Computed values

K$_{2}$Sn(OH)$_{6}$ (space group R-3, no. 148) was studied in r2SCAN, where its average K Bader charge equals 0.87 e, its average Sn Bader charge equals 2.58 e, its average O Bader charge equals -1.31 e and its average H Bader charge equals 0.59 e.
Y3Ru3Al (space group Cmcm) was studied in r2SCAN, where its 400–700 nm absorption cross section per volume of a sphere in water in the small-particle limit equals 14 μm²/μm³ and its 700–1350 nm absorption cross section per volume of a sphere in water in the small-particle limit equals 4.1 μm²/μm³.
Within r²SCAN+U, PbCd2MnO6 (space group P21/c) is found to have a distance to the convex hull of 67 meV atom⁻¹, a mass density of 8.22 g/cm³ and a formation enthalpy with spin-orbit coupling of -1.368 eV/atom.
Within r2SCAN, Y$_{2}$CoAl (space group P4/mmm, no. 123) is found to have an average QTAIM atomic volume of Y of 16.8 Å^3, an average QTAIM atomic volume of Co of 24.5 Å^3 and an average QTAIM atomic volume of Al of 29.0 Å^3.